formula & case & method & remark & result \\
\hline
4H-SiC & carbon divacancy ($\mathrm{V_{C}}$–$\mathrm{V_{C}}$), 4H polytype, charge +2, on the C site with 4 Si at 1.89 Å and the C site with 4 Si at 1.88 to 1.90 Å, atom: C with 4 Si at 1.84 to 1.91 Å, 3.1 Å from the defect & r²SCAN ΔSCF & such values missed their lab check & C 1s binding energy shift with respect to the corresponding site in the pristine bulk 1.00 eV; C 1s XPS chemical shift vs. the mean of all carbon sites in the defect-free crystal 0.98 eV; C 1s initial-state CLS vs. the equivalent site in defect-free bulk 1.19 eV; final-state contribution to the C 1s core-level shift relative to the same site in the perfect crystal -0.19 eV \\
CH$_2$CCHC adsorbed on the Rh(111) surface & - & rev-vdW-DF2 & this method missed its lab check & reaction energy of formation from gaseous CH$_4$ and gaseous H$_2$ 3.84 eV \\
the reaction MoCp(CO)2(NO)* → Mo(cyclo[CCHCHCHCH])(CO)2(NO)* + H* on Mo(110) precovered with 1.1 (Cp) per nm² & 1.75 nm² cell & optB88-vdW//rev-vdW-DF2 & the same calculation in rev-vdW-DF2 missed its lab check on clean surfaces' barriers; the barrier may be too high, as the path starts above the reactants' lowest state; the clean surface's value is doubtful & transition-state destabilization relative to the clean surface, both energies referenced to the gas (positive = less stable) 0.10 eV \\
clean 2-layer Ge/Si(001)-2×1 & neutral In atom on Si's site, 2.36 nm² slab cell & rev-vdW-DF2//r²SCAN+rVV10 & r2SCAN+rVV10 missed its lab check & layer-9-to-layer-3 segregation energy, inter-row position, negative values favour segregation -0.79 eV; ΔE$_{seg}$ (L9 → L4, trough site between dimer rows), <0 favourable -0.48 eV; E$_{seg}$, 9th → 6th layer (negative if favorable) -0.15 eV \\
clean (0001) surface of ruthenium & NH3 adsorbed on a full inhibitor layer of aniline (bound by aniline → C6H6N* + ½ H2; 1.9 per nm²), 10 Pa gas pressure, 1.57 nm² cell & transition-state theory on r²SCAN+rVV10 & this method missed its lab check on layers' densities and losses & log10 of the equilibrium fractional coverage by the intact molecule at 250 °C, ignoring reactions -3.9 \\
the gas-phase addition WO2Cl2 + HCHO → W(HCOO)(OH)Cl2 & - & ωB97X-D3(BJ) & - & entropy change at 298 K and 1 bar from the separated reactants to the singlet activated complex of step 2 of 2 -187.6 J/(mol K); ΔZPE‡ relative to separated reactants (singlet path, step 2 of 2) 3.1 kJ/mol \\
otherwise H-covered Ge(001)-2×1 at ε∥ = +1.5% & reaction Cl* + H* → HCl(g) (recombinative desorption) at the two atoms of one dimer (Ge-Cl and Ge-H), 2.64 nm² slab cell & RPBE//r²SCAN+rVV10 & not checked against measurements & reaction energy with products at infinite separation 1.46 eV \\
isolated Zr atom on suspended pristine bilayer SiO$_2$ (hexagonal) & - & RPBE on r²SCAN+rVV10 geometries & not checked against measurements; a trap on the path costs more to leave; assumes that the spin changes freely & through-sheet diffusion barrier from where the atom lands 0.89 eV \\
an isolated pair of neutral K and Pt atoms & lowest electronic state found, spin-unrestricted & scalar-relativistic r²SCAN & - & number of unpaired electrons (n$_α$ − n$_β$) at r = 1.3 Å 1; number of unpaired electrons (n$_α$ − n$_β$) at r = 1.4 Å 1; number of unpaired electrons (n$_α$ − n$_β$) at r = 1.5 Å 1; number of unpaired electrons (n$_α$ − n$_β$) at r = 1.6 Å 1; number of unpaired electrons (n$_α$ − n$_β$) at r = 1.8 Å 1; number of unpaired electrons (n$_α$ − n$_β$) at r = 2 Å 1 \\
C dangling bond (backed by three Si, a C adatom on the hollow site) near the interface of SiO2 on the polar faces of 4H-SiC (model 4) & 0.5 Å into the amorphous SiO2 from interface 1, the Si face, (0001), of 4H-SiC against SiO2, total charge 0, reaction: C• + H2 → C-H + H & r²SCAN+rVV10 + transition-state theory with a kT/h prefactor & one path at one site in one model; the released atom ends up bonded, not free; the same calculation in HSE06 missed its lab check & log10 of the ZPE-corrected forward rate constant in s⁻¹ at 125 °C 8.3; log10 of the ZPE-corrected forward rate constant in s⁻¹ at 400 °C 10.4; log10 of the ZPE-corrected reverse rate constant in s⁻¹ at 125 °C -17.4; log10 of the ZPE-corrected reverse rate constant in s⁻¹ at 400 °C -4.8 \\
gas-phase dissociation GaCl2(NMe2) → GaCl2 + NMe2 & - & PBE0-D3(BJ)//ωB97X-D3(BJ) & not checked against measurements & 0 K bond dissociation energy 3.00 eV \\
clean Si(111)-2×2 with adatoms & reaction Si2H6(g) → SiH3* + SiH3* (dissociative adsorption; SiH3 goes to the Si adatom and SiH3 to the Si rest atom) at an adatom and the nearest rest atom (bare Si and bare Si), 1.54 nm² cell & r²SCAN+rVV10 & this method missed its lab check on barriers & activation barrier relative to the adsorbed state 0.47 eV; transition-state energy relative to the separated reactants 0.11 eV; reverse barrier 2.27 eV; max(E$_j$ − E$_i$) over all states i and later states j of the reaction path 0.47 eV \\
initially clean GaAs(110) after adsorption of 11.8 Cl atoms per nm² & reaction 1/2 Cl2(g) → Cl(surface), lateral cell area of 1.35 nm² & HSE06//r²SCAN+rVV10 & r2SCAN+rVV10 missed its lab check on metals; a rebuilt layer, which a real surface needn't reach & mean ΔE$_{rxn}$ from zero up to this coverage -1.42 eV; mean reaction energy between 8.9 nm⁻² and this coverage -0.92 eV \\
MoSi$_2$ & [1-10]-oriented step edge on the (110) face, C11b structure, unreconstructed, one layer high, from the vicinal (2 2 -1) surface with terraces 15.6 Å wide, third lowest-energy edge termination in PBEsol at midway chemical potentials, whose least coordinated atom is Mo with 5 neighbours, with 1 fewer Si atom per period than the crystal and its terraces would have & r²SCAN+rVV10 on rescaled PBEsol geometries & run without spin, though a magnetic state lies lower; such dipoles came out smaller than the few measured ones & step-induced dipole moment μ per edge repeat (μ > 0 lowers the work function) 0.542 D \\
the aqueous cleavage of the Si-O bond of Si-OH at a corner of the cage Si4O6, whose other corners bear H (a cluster model of SiO2) by H3PO4 & 3 further explicit waters, etchant at 1 mol/L, associative path & PBE0-D3(BJ)/SMD//B3LYP-D4 & this method missed its lab check & ΔG of the reactant complex vs. separated reactants (25 °C) 9.2 kJ/mol; ΔG of the first intermediate (adduct) vs. separated reactants at 25 °C 29.3 kJ/mol; relative free energy of the second transition structure (H transfer) at 25 °C, with the sum of the isolated reactants set to zero 37.5 kJ/mol; Gibbs free energy change from the separated reactants to the second intermediate, an adduct, at 25 °C 38.9 kJ/mol; Gibbs free energy of TS3 (Si-O bond cleavage) relative to the separated reactants at 25 °C 50.0 kJ/mol; relative Gibbs energy of the post-reaction complex (25 °C, separated reactants as zero) 28.3 kJ/mol \\
pristine copper (111) surface & one impact of a neutral 25 eV Ar atom, incident along the normal, on a line that passes 0.71 Å from Cu at the top and 1.90 Å from Cu at the top, slab at 0 K, at the moment of the greatest force on the projectile & r²SCAN molecular dynamics & one trajectory, not a mean & force acting on the projectile 51.7 eV/Å; projectile–Cu nearest-neighbor distance 1.45 Å; projectile depth below the topmost host atom (negative if above) -1.10 Å; kinetic energy E$_{kin}$ of the bombarding particle 7.57 eV \\